m-HfO2, niobium–calcium defect pair (NbHf–CaHf), charge -2, spin 1/2, about C1 symmetry, nucleus: Hf with 7 O at 2.05 to 2.24 Å, 3.41 Å from the atom with the most spin by HSE06 (remark: hardly checked against measurements for such a metal; the isotropic part lacks core polarization) → ¹⁷⁷Hf isotropic hyperfine parameter a_iso 15.0 MHz, ¹⁷⁷Hf anisotropic hyperfine parameter b (A∥ = a + 2b) 0.31 MHz